Nb on Zr's site in amorphous Ru50Zr50 (mean over sites) was studied in r2SCAN (remark: a learned potential made the glass), where its QTAIM charge of Nb equals 0.98 e, its Bader volume of Nb equals 15.6 Å^3, its local magnetic moment of Nb equals 0 Bohr magnetons and its shortest interatomic distance from Nb equals 2.42 Å.